At the LAK on r2SCAN geometries level, a Zn atom (bonded to 4 O; 3.59 Å from the defect) at an O vacancy (charge 0; the missing O was bonded to 2 Ga and 1 Zn; nearest metals Ga at 1.4 Å, Zn at 1.8 Å, Ga at 2.1 Å, Ga at 3.3 Å and Zn at 3.3 Å) in amorphous Ga-Zn oxide (Ga:Zn = 1:1) (remark: such values missed their lab check; a learned potential made the glass) shows a quadrupole coupling C_Q of ⁶⁷Zn of 25.5 MHz.

According to r²SCAN, a Zn atom (bonded to 4 O; 3.45 Å from the defect) at interstitial H (charge -1; as H on metal; nearest metals Zn at 1.6 Å, Zn at 1.7 Å, Zn at 2.4 Å, Zn at 2.6 Å and Zn at 3.1 Å) in amorphous In-Zn oxide (In:Zn = 1:5) (remark: such values missed their lab check; a learned potential made the glass; usually not the lowest form at this charge) has a quadrupole coupling C_Q of ⁶⁷Zn of -9.7 MHz and a field-gradient asymmetry η of 0.81.

According to HSE06 on r2SCAN geometries, a Zn atom (neighbours O at 1.99, 2.06, 2.09 and 2.44 Å; H at 1.71 Å; nearest metal Zn at 2.85 Å; 1.71 Å from the defect) at interstitial H (charge -1; as H on metal; nearest metals Zn at 1.7 Å, In at 1.9 Å, In at 2.8 Å, Zn at 3.0 Å and Zn at 3.2 Å) in amorphous In-Ga-Zn-O (In:Ga:Zn = 3:1:2) (remark: such values missed their lab check; a learned potential made the glass; usually not the lowest form at this charge; includes a lasting rearrangement of the glass) has a quadrupole coupling C_Q of ⁶⁷Zn of -13.6 MHz and a field-gradient asymmetry η of 0.14.

At the r²SCAN level, a Zn atom (bonded to 4 O; 3.48 Å from the defect) at an O vacancy (charge 0; the missing O was bonded to 3 In and 1 Ga; nearest metals Ga at 1.7 Å, In at 2.2 Å, In at 2.5 Å, In at 2.6 Å and Zn at 3.1 Å) in amorphous In-Ga-Zn-O (In:Ga:Zn = 1:3:2) (remark: such values missed their lab check; a learned potential made the glass) shows a quadrupole coupling C_Q of ⁶⁷Zn of 27.6 MHz and a field-gradient asymmetry η of 0.61.

At the LAK on r2SCAN geometries level, a Zn atom (bonded to 4 O; 3.32 Å from the defect) at an O vacancy holding two H (charge +2; as one H on metal and a hydroxyl; the missing O was bonded to 2 In and 1 Zn; nearest metals In at 2.0 Å, In at 2.3 Å, Zn at 2.7 Å, Ga at 3.4 Å and Ga at 3.6 Å) in InGaZnO4 (amorphous) (remark: such values missed their lab check; a learned potential made the glass; the structure isn't a minimum in HSE06) shows a quadrupole coupling C_Q of ⁶⁷Zn of -25.8 MHz.

At the HSE06 on r2SCAN geometries level, a Zn atom (bonded to 4 O; 2.57 Å from the defect) at an O vacancy (charge 0; the missing O was bonded to 1 In, 1 Ga and 2 Zn; nearest metals Zn at 1.5 Å, Ga at 1.7 Å, In at 1.9 Å, Zn at 2.6 Å and Zn at 3.6 Å) in amorphous In-Ga-Zn-O (In:Ga:Zn = 2:1:2) (remark: such values missed their lab check; a learned potential made the glass) shows a quadrupole coupling C_Q of ⁶⁷Zn of 33.9 MHz.

According to r²SCAN, a Zn atom (bonded to 5 O at 2.01 to 2.14 Å) in amorphous In-Ga-Zn-O (In:Ga:Zn = 5:1:3) (quenched sample no. 2, free of defects) (remark: such values missed their lab check; a learned potential made the glass) has a quadrupole coupling C_Q of ⁶⁷Zn of 15.8 MHz and a field-gradient asymmetry η of 0.64.

According to LAK on r2SCAN geometries, a Zn atom (bonded to 4 O; 3.49 Å from the defect) at an O vacancy holding two H (charge 0; as two H on metals; the missing O was bonded to 1 In, 1 Ga and 2 Zn; nearest metals Ga at 1.8 Å, Zn at 1.8 Å, Zn at 2.5 Å, In at 2.9 Å and Zn at 3.5 Å) in amorphous In-Ga-Zn-O (In:Ga:Zn = 1:3:6) (remark: such values missed their lab check; a learned potential made the glass; includes a lasting rearrangement of the glass) has a quadrupole coupling C_Q of ⁶⁷Zn of -16.2 MHz.

At the r²SCAN level, a Zn atom (bonded to 4 O; to 5 O without the defect; 2.43 Å from the defect) at interstitial H (charge +1; as a hydroxyl; nearest metals Zn at 2.4 Å, In at 2.6 Å, In at 2.6 Å, Ga at 2.9 Å and Ga at 3.0 Å) in amorphous In-Ga-Zn-O (In:Ga:Zn = 1:2:1) (remark: such values missed their lab check; a learned potential made the glass) shows a quadrupole coupling C_Q of ⁶⁷Zn of 36.1 MHz and a field-gradient asymmetry η of 0.52.

At the LAK on r2SCAN geometries level, a Zn atom (bonded to 4 O and 1 H; to 4 O without the defect; 1.77 Å from the defect) at an O vacancy holding two H (charge 0; as two H on metals; the missing O was bonded to 3 Ga; nearest metals Ga at 1.8 Å, Ga at 2.0 Å, Ga at 2.4 Å, Ga at 2.8 Å and Zn at 3.2 Å) in amorphous In-Ga-Zn-O (In:Ga:Zn = 1:4:1) (remark: such values missed their lab check; a learned potential made the glass) shows a quadrupole coupling C_Q of ⁶⁷Zn of 15.3 MHz.

According to LAK on r2SCAN geometries, a Zn atom (bonded to 4 O; 2.80 Å from the defect) at interstitial H (charge -1; as H on metal; nearest metals In at 1.8 Å, Zn at 1.9 Å, In at 2.5 Å, In at 2.8 Å and Zn at 2.8 Å) in amorphous In-Zn-O with In:Zn = 1:1 (remark: such values missed their lab check; a learned potential made the glass; usually not the lowest form at this charge) has a quadrupole coupling C_Q of ⁶⁷Zn of 11.5 MHz.

At the LAK on r2SCAN geometries level, a Zn atom (neighbours O at 1.84, 1.88 and 1.97 Å; nearest metal In at 3.20 Å; 3.71 Å from the defect) at interstitial H (charge +1; as a hydroxyl; nearest metals In at 2.4 Å, In at 2.5 Å, In at 2.6 Å, In at 2.8 Å and In at 3.3 Å) in amorphous In-Zn-O with In:Zn = 5:1 (remark: such values missed their lab check; a learned potential made the glass) shows a quadrupole coupling C_Q of ⁶⁷Zn of 56.2 MHz and a field-gradient asymmetry η of 0.38.

At the r²SCAN level, a Zn atom (bonded to 4 O; 3.17 Å from the defect) at interstitial H (charge -1; as H on metal; nearest metals Ga at 1.6 Å, Zn at 1.9 Å, Zn at 2.3 Å, In at 3.0 Å and Zn at 3.2 Å) in amorphous In-Ga-Zn oxide (In:Ga:Zn = 1:1:2) (remark: such values missed their lab check; a learned potential made the glass; usually not the lowest form at this charge; includes a lasting rearrangement of the glass) shows a quadrupole coupling C_Q of ⁶⁷Zn of 21.5 MHz and a field-gradient asymmetry η of 0.81.

At the r²SCAN level, a Zn atom (bonded to 4 O; 2.22 Å from the defect) at interstitial H (charge -1; as a hydroxyl; nearest metals Zn at 2.2 Å, In at 2.4 Å, Zn at 2.5 Å, In at 2.6 Å and Zn at 2.6 Å) in amorphous In-Zn oxide (In:Zn = 1:3) (remark: such values missed their lab check; a learned potential made the glass; it may ionize in a larger cell; metals trap two of the electrons, and in HSE06 such forms are almost never as stable as charge +1; includes a lasting rearrangement of the glass) shows a quadrupole coupling C_Q of ⁶⁷Zn of -14.3 MHz and a field-gradient asymmetry η of 0.50.

According to HSE06 on r2SCAN geometries, a Zn atom (bonded to 4 O; 3.84 Å from the defect) at an O vacancy (charge 0; the missing O was bonded to 4 Zn; nearest metals Zn at 1.6 Å, Zn at 1.7 Å, Zn at 1.7 Å, Zn at 1.9 Å and Zn at 3.7 Å) in amorphous Ga-Zn oxide (Ga:Zn = 1:5) (remark: such values missed their lab check; a learned potential made the glass) has a quadrupole coupling C_Q of ⁶⁷Zn of 20.8 MHz.

According to LAK on r2SCAN geometries, a Zn atom (bonded to 4 O and 1 H; to 4 O without the defect; 1.71 Å from the defect) at interstitial H (charge -1; as H on metal; nearest metals Zn at 1.6 Å, Zn at 1.7 Å, In at 2.7 Å, In at 3.4 Å and Ga at 3.6 Å) in amorphous In-Ga-Zn oxide (In:Ga:Zn = 5:1:6) (remark: such values missed their lab check; a learned potential made the glass; usually not the lowest form at this charge; includes a lasting rearrangement of the glass) has a quadrupole coupling C_Q of ⁶⁷Zn of 15.7 MHz.

At the r2SCAN with semicore states level, a Zn atom (bonded to 4 O at 1.90 to 2.05 Å) in amorphous In-Ga-Zn oxide (In:Ga:Zn = 2:1:3) (defect-free, quenched sample 2) (remark: such values missed their lab check; a learned potential made the glass) shows a quadrupole coupling C_Q of ⁶⁷Zn of -22.9 MHz.

At the r2SCAN with semicore states level, a Zn atom (bonded to 4 O at 1.92 to 2.06 Å) in amorphous In-Ga-Zn oxide (In:Ga:Zn = 2:1:1) (defect-free, quenched sample 2) (remark: such values missed their lab check; a learned potential made the glass) shows a quadrupole coupling C_Q of ⁶⁷Zn of -14.8 MHz.

At the r2SCAN with semicore states level, a Zn atom (bonded to 4 O at 1.90 to 2.02 Å) in amorphous In-Ga-Zn-O (In:Ga:Zn = 2:2:1) (quenched sample no. 5, free of defects) (remark: such values missed their lab check; a learned potential made the glass) shows a quadrupole coupling C_Q of ⁶⁷Zn of -14.2 MHz.

According to LAK on r2SCAN geometries, a Zn atom (bonded to 4 O; 2.51 Å from the defect) at interstitial H (charge +1; as a hydroxyl; nearest metals Zn at 2.5 Å, Zn at 2.5 Å, Zn at 2.5 Å, Zn at 2.9 Å and Ga at 2.9 Å) in amorphous Ga-Zn-O with Ga:Zn = 1:2 (remark: such values missed their lab check; a learned potential made the glass) has a quadrupole coupling C_Q of ⁶⁷Zn of 30.2 MHz.